Simulation summary

DFT-r2SCAN gives InRuSbO6 (P42nm) an elastic shear modulus of 97.7 GPa, a Young's modulus of elasticity of 255 GPa, a Poisson ratio of 0.30, a density of 6.84 g/cc, a bulk modulus of 212 GPa and a universal anisotropy index A^U of 1.7.